Calculated properties

1. rhombohedral BaSrS2 (R-3m), for T = 300 K: r²SCAN+rVV10 phonon thermal conductivity 6.0 W/(m K), lattice thermal conductivity κ_l in the absence of isotopic disorder 6.1 W/(m K), κ_L at 100 nm grain size 3.6 W/(m K), lattice thermal diffusivity α_L 4.6 mm²/s, constant-volume volumetric heat capacity ρc_v 1.32 MJ/(m³ K), heat-capacity-weighted anharmonic linewidth-to-frequency ratio in percent 1.6
2. tetragonal B2CS (I-42d), for T = 600 K: DFT-r2SCAN lattice thermal conductivity (κ_l) along [100] 53 W/(m K), lattice thermal conductivity along the b axis 53 W/(m K), κ_L along c 57 W/(m K)